Q: What does RPBE//rev-vdW-DF2 give for CHC adsorbed on Rh(111) with an N precoverage of 4.0 nm⁻² (1.01 nm² cell) (remark: the same calculation in rev-vdW-DF2 missed its lab check on clean surfaces)?
A: The formation energy ΔE<sub>f</sub> with respect to gaseous CH<sub>4</sub> and H<sub>2</sub> is 3.56 eV and the adsorption energy relative to that on the clean surface (positive = destabilized) is 0.36 eV.

Q: What does DFT (r2SCAN) give for an O atom (neighbours Ga at 1.86 Å (which has 3 O), Ga at 1.91 Å (4 O), In at 2.11 Å (5 O); 2.32 Å from the defect) at an O vacancy (charge +1; the missing O was bonded to 1 In, 1 Ga and 1 Zn; nearest metals Ga at 1.7 Å, Zn at 2.0 Å, In at 2.5 Å, Ga at 3.1 Å and In at 3.5 Å) in amorphous In-Ga-Zn oxide (In:Ga:Zn = 1:3:2) (remark: a learned potential made the glass; this form is never the stable one in HSE06)?
A: The s contribution to the local spin moment in the PAW sphere is 0.008 electrons and the p-orbital spin population in the atom's PAW sphere is 0.046 electrons.

Q: What does CCSD(T)//ωB97X-D3(BJ) give for the gas-phase dissociation InEtCl2 → InCl2 + C2H5 (remark: not checked against measurements)?
A: The bond dissociation energy (BDE) at 0 K is 2.54 eV.

Q: What does transition-state theory on HSE06-D3(BJ)//r2SCAN+rVV10 give for the reaction NH2* + AcOH → OAc* + NH3 (AcOH = acetic acid) on amorphous Si3N4 with 4.3 NH2 and 4.3 NH per nm² (1.16 nm² cell, gas at 10 Pa) (remark: r2SCAN+rVV10 missed its lab check on sticking probabilities; an unconfirmed saddle; its edge-sharing tetrahedra may be unusually reactive; one patch of a glass that a learned potential made; the slab has a lower form; with estimated vibrations)?
A: The log10 of the site-normalized net reaction rate in s⁻¹ at 150 °C, with competing channels neglected is 0.6, the log10 of the site-normalized net reaction rate in s⁻¹ at 250 °C, with competing channels neglected is 0.4, the log10 of the site-normalized net reaction rate in s⁻¹ at 350 °C, with competing channels neglected is 0.2 and the log10 of the site-normalized net reaction rate in s⁻¹ at 450 °C, with competing channels neglected is 0.1.

Task: estimate the CCSD(T)//ωB97X-D3(BJ) result for the gas-phase ligand-exchange reaction NbF<sub>5</sub> + Al(CH<sub>3</sub>)<sub>2</sub>Cl → NbClF<sub>4</sub> + Al(CH<sub>3</sub>)<sub>2</sub>F (remark: not checked against measurements).
Answer: enthalpy of reaction at 298 K 1.7 kJ mol⁻¹

Q: What does r2SCAN+rVV10 give for non-polar orthorhombic (Pbcn) HfO2 with Al on 6.25% of the cation sites and compensating vacancies on 1.56% of the O sites, with the dopants filling adjacent cation planes in turn, normal to the polar phase's c axis (stress-free, Hf30Al2O63 cell)?
A: The mean atomic charge of Al from Bader analysis is 2.59 e, the mean atomic charge of Hf from Bader analysis is 2.74 e and the mean atomic charge of O from Bader analysis is -1.39 e.

Q: What does r2SCAN on r2SCAN+rVV10 geometries give for the reaction Si-O + H2O → Si-OH + H-O of one molecule with one Si-O bond in borophosphosilicate glass with three B and two P to 14 Si (modelled as Si28B6P4O75) (lowest found in a search over such bonds) (remark: barely checked against measurements; the glass is a bond-switching model; probably about 0.2 eV too low, to judge by coupled cluster on molecules; the molecule may have easier ways to react)?
A: The saddle-point energy (isolated molecule + pristine glass taken as zero) is 0.52 eV.

Q: What does PBE0-D3(BJ) on r2SCAN+rVV10 geometries give for the reaction Si-N + NH3 → Si-NH2 + H-N of one molecule with one Si-N bond in amorphous SiBCN with 8% H (modelled as Si28B24N54C8H10) (at one 1.75 Å bond picked as typical, with the attacked Si bonded to 4 N, and the leaving N to 3 Si at angles of 99° and 125° to the bond) (remark: the same calculation in r2SCAN+rVV10 missed its lab check on reaction energies; the glass is a bond-switching model; this glass's gap and easiest reactions may be those of defects; the attacked bond doesn't fully break; the search may have missed a lower form)?
A: The ΔE<sub>rxn</sub> (vs. free molecule + empty glass, negative = favourable) is 3.62 eV.

Task: estimate the r2SCAN ΔSCF result for a complex of substitutional fluorine on the oxygen site and substitutional phosphorus on the silicon site (FO–PSi) in sinoite (Si<sub>2</sub>N<sub>2</sub>O) (charge -2, atom: Si with 1 F at 1.59 Å and 3 N at 1.71 to 1.72 Å, 1.6 Å from the defect) (remark: such values missed their lab check; the frozen core may make Si's shifts 10 to 20% too large).
Answer: Si 2p core-level shift relative to the perfect crystal -0.71 eV, initial-state term of ΔE<sub>B</sub>(Si 2p) (defective minus perfect crystal) -0.80 eV and screening contribution to the Si 2p binding-energy shift with respect to the pristine crystal 0.09 eV

Q: What does DFT (r2SCAN) give for interstitial Cr in ferroelectric LiNbO3 (space group R3c) (remark: the guest may have taken a host atom's site)?
A: The Cr–O nearest-neighbour bond length for charge +6 is 1.69 Å, the Cr–O nearest-neighbour bond length for charge +5 is 1.69 Å, the Cr–O nearest-neighbour bond length for charge +4 is 1.81 Å and the Cr–O nearest-neighbour bond length for charge +3 is 1.98 Å.

Task: estimate the transition-state theory on optB88-vdW//r2SCAN+rVV10 result for tetrakis(dimethylamido)hafnium adsorbed on a full inhibitor layer of trimethoxy(propyl)silane (bound by Si(nPr)(OMe)3 + H* → SiC5H13O2* + CH4O; 2.5 per nm²), less one molecule per cell, on amorphous HfO2 with 6.7 OH per nm² (1.19 nm² cell, gas at 10 Pa) (remark: not checked against measurements; one patch of a glass that a learned potential made; with estimated vibrations).
Answer: log₁₀ of the equilibrium fractional surface coverage of the undissociated molecule at 250 °C, reactions excluded -4.6

Task: estimate the rev-vdW-DF2 result for AlH3(NMe3) adsorbed on bare NiSi(010), in the setting Pnma, whose b is the shortest axis (coverage 0.89 per nm², intact) (remark: not checked against measurements; may include a relaxation of the slab itself; the thin slab distorts; the surface is metastable, as it has a lower form; at best metastable, as a reacted form is lower in r2SCAN+rVV10).
Answer: adsorbate binding energy E<sub>b</sub> (more negative = stronger binding) -2.11 eV

Q: What does rev-vdW-DF2 give for an ordered monolayer of the aminosilane C15H36N2Si (O-H* + R-SiMe2(NMe2) → O-SiMe2R* + HNMe2, R = 11-aminoundecyl) on α-cristobalite SiO2(101) with 4.9 single silanols per nm² (2.45 molecules per nm², 2 per cell)?
A: The no. of gauche bonds in tails is 0 per cell, the average number of bonds to the surface is 1 per molecule and the average length of the bonds between the molecule's silicon and surface oxygen is 1.69 Å.

Task: estimate the LAK on r2SCAN geometries result for an In atom (with a share of the trapped electrons; neighbours O at 2.10, 2.12, 2.20, 2.30 and 2.39 Å; nearest metal In at 3.15 Å; 2.09 Å from the defect) at an O vacancy (charge 0; the missing O was bonded to 3 In; nearest metals In at 1.7 Å, In at 2.1 Å, In at 2.1 Å, In at 3.1 Å and In at 3.6 Å) in amorphous multicomponent oxide with In, Ga and Zn cations in a mole ratio of 10:1:1 (remark: such values missed their lab check, which had only other elements; a learned potential made the glass; the sign means little, as η is near 1).
Answer: ¹¹⁵In quadrupolar coupling constant C_Q -156 MHz and quadrupolar asymmetry 0.88

Task: estimate the RPBE//r2SCAN+rVV10 result for the reaction NH3(g) → NH2* + H* (dissociative adsorption) at the two atoms of one dimer (bare Si and bare Si) on otherwise hydrogen-covered silicon (001)-(2×1) surface (2.36 nm² cell) (remark: r2SCAN+rVV10 missed its lab check on barriers).
Answer: ΔE‡ (from the adsorbed state) 0.79 eV, E<sub>TS</sub> relative to separated reactants -0.13 eV and barrier for the reverse reaction 1.72 eV

Q: What does scalar-relativistic r2SCAN give for a single gas-phase pair of neutral Re and Au atoms (lowest electronic state found, head-on collision, by centre-of-mass energy) (remark: not checked against measurements; lacks spin-orbit coupling, which matters here)?
A: The internuclear separation at closest approach for E = 1 eV is 1.987 Å, the internuclear separation at closest approach for E = 3 eV is 1.903 Å, the internuclear separation at closest approach for E = 10 eV is 1.732 Å, the internuclear separation at closest approach for E = 30 eV is 1.512 Å, the internuclear separation at closest approach for E = 100 eV is 1.246 Å and the internuclear separation at closest approach for E = 300 eV is 1.012 Å.

Task: estimate the DFT (r2SCAN) result for vanadium (V, which isn't a vacancy) on Mg's site in MgO (space group Fm-3m).
Answer: net atomic charge of V from Bader analysis, defect charge state +3 2.37 e, net atomic charge of V from Bader analysis, defect charge state +2 2.18 e, net atomic charge of V from Bader analysis, defect charge state +1 1.87 e and net atomic charge of V from Bader analysis, defect charge state 0 1.42 e

Q: What does scalar-relativistic MP2 give for a single gas-phase pair of neutral Kr and Bi atoms (lowest electronic state found, classical scattering by the repulsive part of the potential, by centre-of-mass energy) (remark: not checked against measurements)?
A: The momentum-transfer cross section at 100 eV is 5.79 Å², the momentum-transfer cross section at 300 eV is 3.60 Å², the momentum-transfer cross section at 1000 eV is 2.02 Å² and the momentum-transfer cross section at 3000 eV is 1.10 Å².

Task: estimate the CCSD(T)//ωB97X-D3(BJ) result for gaseous MoO2Br (name: bromodioxomolybdenum) (remark: not checked against measurements).
Answer: vertical ionization energy 9.35 eV, adiabatic ionisation potential (AIP) 9.15 eV and vertical electron affinity EA_v 2.11 eV

Q: What does HSE06 on r2SCAN+rVV10 geometries give for polar Pca2₁ ZrO<sub>2</sub> containing Ca on 3.12% of cation sites together with compensating O-site vacancies on 1.56% of O sites ((001) film at +1% biaxial strain, one quasi-random Zr31CaO63 cell, lowest unconstrained path found for polarization reversal in 32 formula units) (remark: not checked against measurements)?
A: The activation barrier for ferroelectric switching is 10.5 meV per formula unit.

Task: estimate the harmonic transition-state theory on rev-vdW-DF2 result for the bond-breaking step that turns adsorbed AlHI<sub>2</sub> into adsorbed AlHI plus iodine adatom on Al/Rh-terminated RhAl(110) (remark: this method missed its lab check on barriers; a bond is so stretched that an adsorbate may be little more than its pieces).
Answer: log10 k<sub>f</sub>(200 °C) in s⁻¹ 11.0, log10 k<sub>f</sub>(300 °C) in s⁻¹ 11.2, log10 k<sub>f</sub>(400 °C) in s⁻¹ 11.3 and log10 of the reverse rate constant in s⁻¹ at 300 °C, per site at unit coverages 7.5

Q: What does rev-vdW-DF2 on r2SCAN+rVV10 geometries give for one He atom in Zr<sub>2</sub>Al<sub>2</sub>O<sub>7</sub> in non-crystalline form (at one cell's bottleneck, in a ring of 2 Al, 2 Zr and 4 O atoms, centred 1.61 Å from the nearest atom of the undisturbed glass, closest contact He to O 2.04 Å) (remark: not checked against measurements; a learned potential made the glass; bonds of the glass change)?
A: The permeation barrier (highest point on the lowest-barrier path through the glass, relative to the free gas) is 2.15 eV and the percolation barrier for diffusion through the glass, measured from the deepest site is 2.00 eV.

Task: estimate the ωB97X-D3(BJ) result for the post-reaction complex in the gas-phase reaction of SiCl<sub>3</sub>(CH<sub>2</sub>CH<sub>2</sub>CH<sub>3</sub>) with Si(OSiH<sub>3</sub>)<sub>3</sub> to give SiCl<sub>2</sub>(CH<sub>2</sub>CH<sub>2</sub>CH<sub>3</sub>) and SiCl(OSiH<sub>3</sub>)<sub>3</sub> (doublet; second reactant: a molecular model of an E′ centre, which is a threefold Si with an unpaired electron; surface modeled: silica).
Answer: r_Si–Cl (bond cleaved in the reaction) 3.61 Å, Mayer bond order for the silicon–chlorine bond that undergoes cleavage in the reaction 0.02, Si–Cl distance (bond formed in the reaction) 2.05 Å and silicon-chlorine bond order from Mayer analysis for the bond that the reaction forms 1.15

Task: estimate the transition-state theory on optB88-vdW//r2SCAN+rVV10 result for the reaction [C4H10O3P]* + Mo(CO)6 → [C4H10O3P]Mo(CO)5* + CO at a full inhibitor layer of butylphosphonic acid (bound by BuPO3H2 + OH* → PC4H10O3* + H2O; 5.4 per nm²), less one molecule per cell, on amorphous Al<sub>2</sub>O<sub>3</sub> with 7.2 OH/nm² (1.11 nm² cell, gas at 10 Pa) (remark: not checked against measurements; no saddle was found; one patch of a glass that a learned potential made; the products lie above the transition state; the reference layer relaxed to a lower form; the slab has a lower form; with estimated vibrations).
Answer: log10 of the site-normalized net reaction rate in s⁻¹ at 150 °C, with competing channels neglected -13.9, log10 of the site-normalized net reaction rate in s⁻¹ at 250 °C, with competing channels neglected -11.2 and log10 of the site-normalized net reaction rate in s⁻¹ at 350 °C, with competing channels neglected -9.4

Task: estimate the rev-vdW-DF2 result for a single W adatom on monolayer WS2 (remark: the same calculation in r2SCAN+rVV10 missed its lab check on metal adatoms; the adatom is metastable, as it's lower once it enters or rearranges the surface).
Answer: E<sub>ads</sub> (vs. isolated atom, negative = bound) -1.633 eV

Task: estimate the PBE0-D3(BJ) result for the gas-phase reaction La(thd)3 → La(thd)2 + thd (thd: 2,2,6,6-tetramethyl-3,5-heptanedionato) (remark: not checked against measurements; the functionals disagree widely).
Answer: DH_298 (bond dissociation enthalpy) 491.6 kJ mol⁻¹ and entropy of reaction at 298 K and 1 bar 226 J/(mol K)

Q: What does harmonic transition-state theory on r2SCAN+rVV10//rev-vdW-DF2 give for the reaction Ni(tmeda)(CH3)Cl* + H* → Ni(tmeda)Cl* + CH4* on Al/Ni-terminated NiAl(110) (tmeda: tetramethylethylenediamine) (remark: the same calculation in rev-vdW-DF2 missed its lab check on barriers)?
A: The log10 of the reverse rate constant in s⁻¹ at 300 °C, per site at unit coverages is 0.2.

Task: estimate the LAK on r2SCAN geometries result for an In atom (neighbours O at 2.12, 2.15, 2.24 and 2.44 Å; nearest metal Ga at 2.96 Å; 2.63 Å from the defect) with the most spin in its sphere at an O vacancy holding one H (charge 0; as H on metal; the missing O was bonded to 1 Ga and 2 Zn; nearest metals Ga at 1.7 Å, Zn at 2.1 Å, In at 2.6 Å, Zn at 3.0 Å and Zn at 3.4 Å) in am-InGaZnO<sub>4</sub> (remark: not checked against measurements; a learned potential made the glass; the isotropic part lacks core polarization; this form is never the stable one in HSE06).
Answer: Fermi contact term for ¹¹⁵In 8037 MHz, ¹¹⁵In HFCC (smallest-magnitude principal component) 7954 MHz, middle eigenvalue of the In-115 hyperfine matrix (ordered by magnitude) 7958 MHz and largest-magnitude principal value of the ¹¹⁵In hyperfine tensor 8198 MHz

Q: What does r2SCAN+rVV10//rev-vdW-DF2 give for an adlayer of atomic Si on Mo/Si-terminated tetragonal MoSi2(110) (1.25 nm² cell) (remark: not checked against measurements; lies above a mixture of thinner and denser layers in rev-vdW-DF2)?
A: The average formation energy per adsorbate at a coverage of 5.6 nm⁻², relative to gas-phase SiH<sub>4</sub> and H<sub>2</sub> is -0.37 eV and the average formation energy per adsorbate at a coverage of 8.0 nm⁻², relative to gas-phase SiH<sub>4</sub> and H<sub>2</sub> is -0.31 eV.

Task: estimate the RPBE result for the (011) twin interface in TiSi<sub>2</sub> (C54 structure) (with a the shortest axis and c the longest) (remark: not checked against measurements).
Answer: ideal work of separation 3.20 J m-2

Q: What does r2SCAN+rVV10 give for a free-standing α-PbO<sub>2</sub>-type (Pbcn) TiO<sub>2</sub>(100) slab with 8 cation layers (indexed on a 4.5 × 5.5 × 4.9 Å cell, bare) (remark: not checked against measurements; the k-mesh can miss a band edge)?
A: The EA (bulk band edge, mean of both faces) is 5.11 eV.

Task: estimate the PBE0-D3(BJ)/SMD//B3LYP-D4 with 12 explicit outer waters result for the deprotonation of [Ni(C<sub>6</sub>H<sub>6</sub>O<sub>7</sub>)(H<sub>2</sub>O)<sub>3</sub>] to [Ni(C<sub>6</sub>H<sub>5</sub>O<sub>7</sub>)(H<sub>2</sub>O)<sub>3</sub>]⁻ and H⁺ in aqueous solution (ligand, in any protonation state: citrate) (remark: the same calculation in ωB97M-V/SMD missed its lab check; the method's mean absolute error on like measurements is 2.2 log units).
Answer: −log K<sub>a</sub> at 25 °C 2.4